Simulation summary

Crystal & Theory & Remark & 0 K thermochemical limit for the reaction [eV] \\
\hline
gas-phase dissociative ionization e⁻ + BH(iPr)2 → B(iPr)2⁺ + H + 2 e⁻ & PBE0-D3(BJ)//ωB97X-D3(BJ) & not checked against measurements & 9.95 \\